{"compound": "Ta2AgKSi4O14", "space_group": "Pc", "method": "r2SCAN", "energy of formation [eV/atom]": -2.82}
{"compound": "Rh4ZrSc3SbTe3", "space_group": "P-42m", "method": "r²SCAN+rVV10", "energy of formation [eV/atom]": -1.17}
{"compound": "Sn2PtPdZr2", "space_group": "P-4m2", "method": "r2SCAN", "energy of formation [eV/atom]": -1.01}
{"compound": "Ba4O3", "space_group": "R-3m", "method": "r²SCAN+rVV10", "energy of formation [eV/atom]": -2.38}
{"compound": "B-Ta2O5", "method": "r2SCAN", "energy of formation [eV/atom]": -3.10, "experiment": "Ta2O5 (phase not stated): formation enthalpy -2089.2 kJ/mol, or -3.0933 eV/atom"}
{"compound": "Mn2Pb7Si6O21", "space_group": "R-3", "method": "r2SCAN", "energy of formation [eV/atom]": -2.26}
{"compound": "Pd5Fe4", "space_group": "I4/mmm", "method": "r2SCAN", "energy of formation [eV/atom]": -0.09}
{"compound": "Ag4Mn", "space_group": "I4/m", "method": "r2SCAN", "energy of formation [eV/atom]": 0.02}
{"compound": "Zn2CdMgTe4", "space_group": "Cm", "method": "r²SCAN+rVV10", "energy of formation [eV/atom]": -0.63}
{"compound": "Al3BeAs3Te", "space_group": "R3m", "method": "r2SCAN", "energy of formation [eV/atom]": -0.57}
{"compound": "TaAg3S4", "space_group": "P-43m", "method": "r2SCAN", "energy of formation [eV/atom]": -0.58}
{"compound": "alpha-Fe2O3", "method": "r²SCAN+U", "energy of formation [eV/atom]": -1.70, "experiment": "formation enthalpy -822.2 kJ/mol, or -1.704 eV/atom (trigonal, 293 K)"}
{"compound": "InCaO", "space_group": "P4/mmm", "method": "r2SCAN", "energy of formation [eV/atom]": -2.02}
{"compound": "TiLi2S3", "space_group": "Fddd", "method": "r2SCAN", "energy of formation [eV/atom]": -1.55}
{"compound": "VNa3OS3", "space_group": "R3m", "method": "HSE06+D3", "energy of formation [eV/atom]": -1.43}
{"compound": "Fe4CsTe4", "space_group": "Imm2", "method": "r2SCAN", "energy of formation [eV/atom]": -0.36}
{"compound": "Sn3Ac5O", "space_group": "P6_3/mcm", "method": "r²SCAN+rVV10", "energy of formation [eV/atom]": -1.32}
{"compound": "BeIr2Ru2Si2", "space_group": "Pnma", "method": "PBEsol", "energy of formation [eV/atom]": -0.60}
{"compound": "Ni3Rb2O7", "space_group": "P-1", "method": "r²SCAN+U+rVV10", "energy of formation [eV/atom]": -1.02}
{"compound": "Bi6CeO12", "space_group": "P-1", "method": "r2SCAN", "energy of formation [eV/atom]": -1.58}
{"compound": "Sc3NCl3", "space_group": "I4_132", "method": "r2SCAN", "energy of formation [eV/atom]": -2.01}
{"compound": "Si16BC14N", "space_group": "Pmm2", "method": "r²SCANh", "energy of formation [eV/atom]": -0.32}
{"compound": "Nb4VO5", "space_group": "P4mm", "method": "r²SCAN+U", "energy of formation [eV/atom]": -2.20}
{"compound": "Cd3HgGeTe6", "space_group": "C2", "method": "HSE06", "energy of formation [eV/atom]": -0.38}
{"compound": "GeMo4Se8", "space_group": "F-43m", "method": "r²SCAN+rVV10", "energy of formation [eV/atom]": -0.62}
{"compound": "Hf3C2Te", "space_group": "P6_3/mmc", "method": "r²SCAN+rVV10", "energy of formation [eV/atom]": -1.01}
{"compound": "In2Al3BiSb4", "space_group": "R3m", "method": "HSE06+D3", "energy of formation [eV/atom]": -0.09}
{"compound": "Ge2V2O7", "space_group": "C2/c", "method": "r²SCAN+U", "energy of formation [eV/atom]": -2.13}
{"compound": "Ag2CdGa12Te20", "space_group": "R3", "method": "r²SCAN+rVV10", "energy of formation [eV/atom]": -0.34}
{"compound": "PdIBr", "space_group": "P212121", "method": "r2SCAN", "energy of formation [eV/atom]": -0.35}
{"compound": "TiCuRb3S4", "space_group": "C222_1", "method": "HSE06", "energy of formation [eV/atom]": -1.28}
{"compound": "Ni4Mg3O8", "space_group": "R-3m", "method": "r²SCAN+U", "energy of formation [eV/atom]": -1.90}